Computed values

Calculations on substitutional Cl on the O site in amorphous Ga-Zn-O (Ga:Zn = 1:5) (mean over sites) with HSE06 (remark: a learned potential made the glass; not checked against measurements; some of its traps are shallow in r2SCAN, and may ionise in a larger cell) yield a transition level below conduction band (+1/-1) of -0.34 eV.
Calculations on oxygen interstitial defect in a-In-Zn-O, In/Zn = 1/3 (at a site where it rests at charge 0 as a peroxide ion, with O bonded to Zn at 2.01 Å, Zn at 2.09 Å, In at 2.21 Å, and O bonded to Zn at 1.97 Å, In at 2.15 Å) with HISS (remark: a learned potential made the glass; not checked against measurements, and a related check on crystals missed; a single hole may be bound too weakly; one site in one model) yield a transition level below conduction band (0/-1) of 0.11 eV, a transition level below conduction band (-1/-2) of 1.47 eV, a transition level above valence band (0/-1) of 2.92 eV and a transition level above valence band (-1/-2) of 1.57 eV.
Calculations on interstitial O in amorphous InGaZnO$_4$ (cooling rate of 270 × 10¹² K/s) (at a site where it rests at charge 0 as a peroxide ion, with O bonded to Zn at 1.94 Å, Zn at 1.98 Å, and O bonded to Zn at 1.93 Å, In at 2.15 Å) with DD-PBE0 (remark: a learned potential made the glass; not checked against measurements, and a related check on crystals missed; one site in one model; includes a lasting rearrangement of the glass) yield a transition level below conduction band (0/-2) of 1.25 eV.
Calculations on oxygen interstitial defect in a-In-Zn-O, In/Zn = 5/1 (at a site where it rests at charge 0 as a peroxide ion, with O bonded to Zn at 1.98 Å, Zn at 2.05 Å, In at 2.22 Å, and O bonded to Zn at 2.01 Å, In at 2.42 Å, In at 2.44 Å) with DD-PBE0 (remark: a learned potential made the glass; not checked against measurements, and a related check on crystals missed; a single hole may be bound too weakly; one site in one model; includes a lasting rearrangement of the glass; a lower form of another sort isn't counted) yield a transition level below conduction band (-1/-2) of 1.34 eV and a transition level above valence band (-1/-2) of 1.20 eV.